Calculated properties

CCSD(T)//ωB97X-D3(BJ) run on reaction RuI(CO)2(g) + e⁻ → Ru(CO)2⁺(g) + I(g) + 2e⁻ (remark: not checked against measurements) finished: thermochemical threshold energy at 0 K = 10.32 eV
B2GP-PLYP-D3(BJ)//ωB97X-D3(BJ) run on gas-phase dissociative electron attachment e⁻ + Hf(CH2SiMe3)Cl3 → Hf(CH2SiMe3)Cl2 + Cl⁻ (remark: not checked against measurements) finished: thermochemical threshold energy at 0 K = 1.94 eV